First-principles data

IrO8Ru3 (Immm) by r²SCAN -> shear modulus 108 GPa, E 285 GPa
BaNbO6PrSr (P-1) by r2SCAN+rVV10 -> elongation of the Wulff shape 1.03, flatness of the minimum-surface-energy crystal shape 1.05, percentage area of the main crystallographic form in the equilibrium habit 14 %, average surface energy γ_avg of the Wulff particle 1.15 J m⁻², 5 nm particle formation energy -3.169 eV atom⁻¹, degree of sphericity of the equilibrium crystal habit 0.93
AuNi3Si6 (R-3m) by RPBE -> ΔE_H (RPBE) -0.22 eV, RPBE E_ad(CO) -0.71 eV, energy of adsorption of H minus that of CO using the Hammer–Hansen–Nørskov revised PBE (RPBE) functional 0.49 eV
RuSb2Zr5 (Pbcn), interstitial F atom (F_i) by GGA-PBEsol -> binding energy of a single interstitial F atom 3.75 eV, ΔV on adding one F atom 10.2 Å3, net spin moment change of the simulation cell after inserting one fluorine atom 0.00 μB
Al2N3Ti5 (R-3m), single tantalum impurity atom by r²SCAN -> solution energy of Ta 0.00 eV, Ta solution enthalpy at saturation 0.36 eV, volume change per Ta solute atom 0.7 Å3
PdPt15Se16 (Fmmm) by r²SCAN -> net magnetic moment μ 0.00 μB per atom
La2O9Si3 (P63/m) by r²SCAN -> depth of the hole polaron level 2.12 eV, self-trapped hole (STH) binding energy 0.763 eV
NaSc3(H2PO3)6(HPO3)2 (P-1) by r²SCAN -> formation enthalpy -1.97 eV atom⁻¹
Ca3Ga2O12Sn3 (I41/acd) by r²SCAN -> average volume per atom 12.8 A^3/atom
Co7InN2 (Fm-3m), (210) face by r²SCAN -> surface energy 1.70 J m⁻²
HgMoO4 (mercuric molybdate) (I41/a) by HSE -> formation enthalpy -1.36 eV atom⁻¹
AsMgPSi (I212121) by r2SCAN+rVV10 -> theoretical density 3.01 g cm⁻³, signed distance to the hull of all other phases (positive above) 4 meV atom⁻¹, atomization energy per atom 3.77 eV atom⁻¹
Gd3Pt5 (P-62m) by r2SCAN+rVV10 (remark: the magnetic order is undecided) -> net magnetic moment μ 0.00 μB per atom
AlFe3Nb2 (P63/mmc), (11-22) face by r²SCAN -> surface energy 2.52 J m⁻²
AgPbSbTe3 (Imm2) by HSE06 with spin-orbit coupling -> theoretical energy band gap 0.00 eV
zinc-blende magnesium selenide (F-43m), Br replacing Se (BrSe) by a hydrogen-like model (on r2SCAN+rVV10's band mass) (remark: a hydrogen-like estimate) -> distance of the deepest charge transition level from the closer band edge, calculated with HSE06 0.07 eV, E_C − E_D for Br (HSE06) 0.07 eV